Compound & Symmetry & Method & Volume [Å³ per atom] \\
\hline
tetragonal PrAsO$_4$ (praseodymium orthoarsenate) & I4$_1$/a & MACE-MPA-0+D3(BJ) (machine-learned potential) & 13.1 \\
triclinic Ag$_{13}$In$_2$ intermetallic & P$\bar{1}$ & PBEsol & 17.3 \\
Zr2PtSi2 & P4/mbm & r2SCAN & 16.8 \\
Cu7GaAl4 & P-1 & PBEsol & 12.6 \\